DFT results

crystal  case  theory  remark  result
*SiF₂I₂ → *SiF₂I + *I on C54-TiSi₂(111) (Si-terminated)  -  harmonic transition-state theory on RPBE//rev-vdW-DF2  -  log10 of the reverse rate coefficient in s⁻¹ per surface site at 300 °C, for unit coverages of the reacting species 1.9; reactive sticking coefficient at 300 °C (log10) -10.2
the reaction H2* → 2 H* on Ru(0001) precovered with 1.3 (EtCp) per nm²  1.59 nm² cell  harmonic transition-state theory on rev-vdW-DF2  this method missed its lab check on clean surfaces' barriers  log10 of the reverse rate coefficient in s⁻¹ per surface site at 300 °C, for unit coverages of the reacting species 8.2; decadic logarithm of the reactive sticking coefficient at 300 °C in the absence of blocking by the layer 0.0
Mo(NH₃)F* → MoF* + NH₃* on the Mo/N-terminated β-Mo₂N(001) surface  -  harmonic transition-state theory on rev-vdW-DF2  this method missed its lab check on barriers; the program warned about an electronic state  log10 of the reverse rate coefficient in s⁻¹ per surface site at 300 °C, for unit coverages of the reacting species 6.5
elementary step SiCl₂I₂* + * → SiClI₂* + Cl* on tetragonal MoSi₂(112) with Si termination  -  harmonic transition-state theory on r2SCAN+rVV10//rev-vdW-DF2  the same calculation in rev-vdW-DF2 missed its lab check on barriers; the path may rise further; the barrier may be far too high, as the path may not begin at the reactant's lowest pose; only an estimate, as no saddle converged  log10 of the reverse rate coefficient in s⁻¹ per surface site at 300 °C, for unit coverages of the reacting species -3.7; reactive sticking coefficient at 300 °C (log10) -1.1
MoO* dissociation to Mo* and O* on Mo(110) at a preadsorbed C coverage of 7.1 nm⁻²  cell cross-section 1.12 nm^2  harmonic transition-state theory on RPBE//rev-vdW-DF2  the surface itself rearranges; the layer rearranges into a lower form than its reference; the layer has a lower arrangement that the search missed; the layer rearranges into a higher form than its reference, and a lower one may exist; the search may have missed a lower arrangement of the layer; may include a further rebuilding of the surface; only an estimate, as no saddle converged  log10 of the reverse rate coefficient in s⁻¹ per surface site at 300 °C, for unit coverages of the reacting species 3.9
Al(Me-amd)I2* → Al(Me-amd)I* + I* on the Al/Co-terminated CoAl(110) surface  Me-amd: N,N'-dimethylacetamidinate  harmonic transition-state theory on r2SCAN+rVV10//rev-vdW-DF2  the same calculation in rev-vdW-DF2 missed its lab check on barriers; a bond is so stretched that an adsorbate may be little more than its pieces; the slab's lower magnetic state isn't used  log10 of the reverse rate coefficient in s⁻¹ per surface site at 300 °C, for unit coverages of the reacting species 7.0
reaction Ti(N(CH3)2)2* + H* → Ti(N(CH3)2)* + HN(CH3)2* on Al-terminated Al3Ti(110)  -  harmonic transition-state theory on r2SCAN+rVV10//rev-vdW-DF2  the same calculation in rev-vdW-DF2 missed its lab check on barriers; the program warned about an electronic state; the saddle is only one stage's, and another may be higher; DFT didn't follow the whole path  log10 of the reverse rate coefficient in s⁻¹ per surface site at 300 °C, for unit coverages of the reacting species 6.8